First-principles data

formula  functional  interatomic distance between the central strontium atom and the carbon atom of the ligand [Å]  q(Sr) of the central atom, IAO [e]  Bader charge of the central Sr atom [e]
gaseous SrMe2  PBE0-D3(BJ)  2.516  1.65  1.49